First-principles data

Compound & System & Functional & Remark & Result \\
\hline
AlN(10$\bar{1}$0) fully covered with Al–NH$_{2}$ and N–H groups (one adsorbate per top-layer Al or N) & band of the antisymmetric Al-N stretch of NH bonded to three Al (9 modes per cell), 0.9 nm² cell & r2SCAN+rVV10 & - & lower end of the band's harmonic frequency range 649 1/cm; maximum harmonic wavenumber among the band's modes 684 1/cm \\
gaseous ReO(OH) & name: hydroxooxorhenium & binary-encounter-Bethe (BEB) theory on G0W0 levels//ωB97X-D3(BJ) & not checked against measurements & total electron impact ionisation cross-section at 50 eV 8.73 Å²; total electron impact ionisation cross-section at 70 eV 9.27 Å²; total electron impact ionisation cross-section at 100 eV 9.16 Å²; total electron impact ionisation cross-section at 200 eV 7.54 Å²; total electron impact ionisation cross-section at 500 eV 4.59 Å²; total electron impact ionisation cross-section at 1000 eV 2.83 Å² \\